Computed values

| crystal | symmetry | case | functional | remark | conduction-band effective mass [mₑ] | measured |
|---|---|---|---|---|---|---|
| Na3NbO8 | I-42m | - | DFT (PBE) | doubtful | 1.64 | - |
| In2SeS | Pm | - | DFT-LDA | doubtful: the gap is so narrow that the bands may be inverted | 0.07 | - |
| CdCl2 | R-3m | - | DFT (PBE) | - | 0.37 | - |
| Ga6AlInP8 | Pm | -1.6% uniaxial strain along [010] | PBE+D3(BJ) | - | 0.12 | - |
| ScGa2AlSe6 | Cm | at 3 GPa | DFT (PBE) | - | 0.32 | - |
| GeSi3O8 | C2/m | +1.5% biaxial strain in the (100) plane | DFT (PBEsol) | - | 0.42 | - |
| α-BeCl2 | Ibam | - | rVV10 | doubtful: the result may have an error that comes from the set-up or the analysis | 0.50 | - |
| Cd2MgSe3 | P3m1 | - | r2SCAN meta-GGA | - | 0.14 | - |
| YIn3O6 | R3 | - | PBE+U | - | 0.26 | - |
| TlBr | Pm-3m | on the lattice of TlCl | DFT (PBE) | - | 0.18 | unstrained TlBr (CsCl structure, Pm-3m): electron mass 0.525 m_e (polaron mass, R point) |
| GaAlO3 | R32 | - | DFT-LDA | - | 0.32 | - |
| Ga4TeSe2S | R3m | +1.2% biaxial strain in the (0001) plane | PBE+D3 | - | 0.10 | - |